DFT results

Within HSE06, a V_O-Cu_Zn pair in wurtzite zinc oxide (space group P6_3mc) (charge 0, spin 1/2, about Cs symmetry, nucleus: O with 1 Cu at 1.91 Å and 3 Zn at 2.00 Å, 1.91 Å from the atom with the most spin) (remark: this charge is never the stable one) is found to have a principal ¹⁷O hyperfine value (smallest in size) of -23.6 MHz, a principal ¹⁷O hyperfine value (middle in size) of -23.8 MHz, a principal ¹⁷O hyperfine value (largest in size) of -80.8 MHz and a core-polarization part of the isotropic ¹⁷O hyperfine coupling of 15.3 MHz.